DFT results

MnGeO3 (Pbca, No. 61) / PBE+U (remark: in its own antiferromagnetic order) / net magnetic moment 0.0 μB/atom
hcp Gd / AM05 (remark: in its own antiferromagnetic order) / net magnetic moment 0.0 μB/atom; vs expt.: saturation moment per atom 7.55 μB (magnetization)
intermetallic GdPd (Cmcm, No. 63) / HSE06 / net magnetic moment 3.7 μB/atom
Gd2O3 (gadolinium oxide) (Ia-3, No. 206) / PBE / net magnetic moment 0.0 μB/atom